Simulation summary

1. Al13C2 (space group R-3m): HISS electronic DOS in a window of about ±0.4 eV centered on the Fermi energy 0.283 states/eV per atom, polycrystalline shear modulus in the Voigt-Reuss-Hill approximation 27.78 GPa, Hill-averaged Young's modulus 74.14 GPa, elastic stiffness c11 104.7 GPa, elastic stiffness c12 53.78 GPa, elastic stiffness c13 54.73 GPa